r²SCAN predicts that TiPtAuZn in F-43m has a partial DOS of Ti 3d states at EF per eV and Ti atom of 1.58, a partial DOS of Pt 5d states at EF per eV and Pt atom of 0.33, a partial DOS of Au 5d states at EF per eV and Au atom of 0.17 and a partial DOS of Zn 3d states at EF per eV and Zn atom of 0.007. r²SCAN predicts that YCu8Al4 in I4/mmm has a partial DOS of Y 4d states at EF per eV and Y atom of 0.99, a partial DOS of Cu 3d states at EF per eV and Cu atom of 0.11 and a partial DOS of Al 3p states at EF per eV and Al atom of 0.36. r²SCAN predicts that La2PdSn2 in C2/m has a partial DOS of La 5d states at EF per eV and La atom of 0.84, a partial DOS of La 4f states at EF per eV and La atom of 0.060, a partial DOS of Pd 4d states at EF per eV and Pd atom of 0.18, a partial DOS of Sn 5s states at EF per eV and Sn atom of 0.014 and a partial DOS of Sn 5p states at EF per eV and Sn atom of 0.24. r²SCAN predicts that Na2ScPaS4 in P2/m has a partial DOS of Sc 3d states at EF per eV and Sc atom of 0.92, a partial DOS of Pa 6d states at EF per eV and Pa atom of 0.38, a partial DOS of Pa 5f states at EF per eV and Pa atom of 1.59 and a partial DOS of S 3p states at EF per eV and S atom of 0.043. r²SCAN predicts that Ni3RhZn4 in Pmmm has a partial DOS of Ni 3d states at EF per eV and Ni atom of 0.32, a partial DOS of Rh 4d states at EF per eV and Rh atom of 0.24 and a partial DOS of Zn 3d states at EF per eV and Zn atom of 0.010. r²SCAN gives Hf4MnCo3 in Pmmm a partial DOS of Hf 5d states at EF per eV and Hf atom of 0.30, a partial DOS of Mn 3d states at EF per eV and Mn atom of 0.42 and a partial DOS of Co 3d states at EF per eV and Co atom of 0.15. r²SCAN gives Ta5Pd2 in I4/mmm a partial DOS of Ta 5d states at EF per eV and Ta atom of 0.81 and a partial DOS of Pd 4d states at EF per eV and Pd atom of 0.20. r²SCAN predicts that MoMnSb in F-43m has a partial DOS of Mo 4d states at EF per eV and Mo atom of 0.18, a partial DOS of Mn 3d states at EF per eV and Mn atom of 0.30, a partial DOS of Sb 5s states at EF per eV and Sb atom of 0.001 and a partial DOS of Sb 5p states at EF per eV and Sb atom of 0.031. r2SCAN+rVV10 gives ScTe in P4/nmm a partial DOS of Sc 3d states at EF per eV and Sc atom of 1.02, a partial DOS of Te 5s states at EF per eV and Te atom of 0.007 and a partial DOS of Te 5p states at EF per eV and Te atom of 0.098. r²SCAN predicts that CePtZn in Pnma has a partial DOS of Ce 5d states at EF per eV and Ce atom of 0.96, a partial DOS of Ce 4f states at EF per eV and Ce atom of 2.56, a partial DOS of Pt 5d states at EF per eV and Pt atom of 0.14 and a partial DOS of Zn 3d states at EF per eV and Zn atom of 0.010. r²SCAN gives Zr10Ga3Sb3 in P-62m a partial DOS of Zr 4d states at EF per eV and Zr atom of 0.66, a partial DOS of Ga 4s states at EF per eV and Ga atom of 0.006, a partial DOS of Ga 4p states at EF per eV and Ga atom of 0.098, a partial DOS of Sb 5s states at EF per eV and Sb atom of 0.005 and a partial DOS of Sb 5p states at EF per eV and Sb atom of 0.064. r²SCAN predicts that CaCo12B6 in R-3m has a partial DOS of Ca 3d states at EF per eV and Ca atom of 0.13, a partial DOS of Co 3d states at EF per eV and Co atom of 0.71 and a partial DOS of B 2p states at EF per eV and B atom of 0.15. r2SCAN+rVV10 predicts that La4SnGeTe2 in P2/m has a partial DOS of Te 5s states at EF per eV and Te atom of 0.00 and a partial DOS of Te 5p states at EF per eV and Te atom of 0.039. r²SCAN predicts that Ru12Zn2P7 in P-6 has a partial DOS of Ru 4d states at EF per eV and Ru atom of 0.52, a partial DOS of Zn 3d states at EF per eV and Zn atom of 0.004 and a partial DOS of P 3p states at EF per eV and P atom of 0.061. r²SCAN predicts that Mg2NbPt9 in P4/mmm has a partial DOS of Nb 4d states at EF per eV and Nb atom of 0.47 and a partial DOS of Pt 5d states at EF per eV and Pt atom of 0.79. r²SCAN gives Sc2S in P63/mmc a partial DOS of Sc 3d states at EF per eV and Sc atom of 0.83 and a partial DOS of S 3p states at EF per eV and S atom of 0.048.